| compound | space group | case | method | remark | surface energy σ [J/m^2] |
|---|---|---|---|---|---|
| orthorhombic In₂W₃O₁₂ | - | (100) facet, 13.5 Å film | r2SCAN | - | 0.4 |
| Sn4SbP2 | R-3m | (11-20) surface, 10.2 Å film | HSE06 | doubtful: it includes the strain energy of another functional's geometry | 0.4 |
| trigonal bismuth fluoride (BiF₃) | P-3c1 | (0001) facet, 7.2 Å film | SevenNet-0 (machine-learned potential) | - | 0.3 |
| cubic intermetallic YRhPdIn | F-43m | (110) facet, 7.0 Å film | HISS | doubtful: it includes the strain energy of another functional's geometry | 1.1 |
| Cd3HgS2Te2 | P3m1 | (11-20) surface, 10.9 Å film | AM05 | doubtful: it includes the strain energy of another functional's geometry | 0.1 |
| NbRh5In4 | P4/mmm | (101) surface, 11.9 Å film | MACE-MPA-0 (machine-learned potential) | - | 1.6 |
| tetragonal tin zinc antimonide (SnZn₂Sb₂) | I4cm | (100) facet, 12.5 Å film | PET-MAD-S 1.6 (machine-learned potential) | - | 0.4 |
| monoclinic barium titanium selenide (Ba₂Ti₃Se₈) | C2/m | (110) facet, 6.6 Å film | r2SCAN | - | 0.3 |
| orthorhombic intermetallic LaSn | Cmcm | (001) facet, 8.8 Å film | r2SCAN | - | 0.8 |
| MoPd2 | R-3m | (0001) surface, 20.2 Å film | r2SCAN | - | 1.2 |
| YTiGe | I4/mmm | (100) surface, 8.0 Å film | r2SCAN | - | 1.7 |
| orthorhombic perovskite ZnGeO₃ | - | (100) facet, 7.6 Å film | r2SCAN+SOC | doubtful: it includes the strain energy of another functional's geometry | 1.2 |
| Ca2SnO4 | Pbam | (100) surface, 11.5 Å film | rigid-ion Morse (force field) | - | 1.7 |
| K2NaNbO4 | I-4 | (100) surface, 11.4 Å film | HSE06 | doubtful: it includes the strain energy of another functional's geometry | 0.4 |
| rhombohedral magnesium titanium oxide (MgTi₃O₆) | R-3 | (11-20) facet, 5.2 Å film | r2SCAN+rVV10 | - | 1.6 |
| tetragonal intermetallic NiCuAl | I4mm | (110) facet, 10.3 Å film | MACE-MPA-0 (machine-learned potential) | - | 1.4 |
| CoGaGe | F-43m | (110) surface, 9.8 Å film | PBEsol | - | 1.4 |
| tetragonal AgSbS₂ | P4mm | (100) facet, 5.5 Å film | PBEsol | - | 0.2 |
| hexagonal hafnium nitride (HfN) | P6₃/mmc | (10-10) facet, 8.1 Å film | HISS | doubtful: it includes the strain energy of another functional's geometry | 2.2 |
| monoclinic intermetallic RhPtPd₄ | C2/m | (001) facet, 4.2 Å film | r2SCAN | - | 1.8 |
| trigonal Ba₂SeH₂ | P-3m1 | (10-11) facet, 13.9 Å film | PBEsol | - | 0.7 |
| tetragonal intermetallic ScZrRuAg | P4mm | (110) facet, 6.7 Å film | LDA | doubtful: it includes the strain energy of another functional's geometry | 1.6 |
| hexagonal intermetallic SrPtIn | P-62m | (10-10) facet, 13.1 Å film | HSE06 | doubtful: it includes the strain energy of another functional's geometry | 0.8 |
| SrCuRhSb2 | P4/nmm | (100) surface, 9.1 Å film | r2SCAN | - | 0.8 |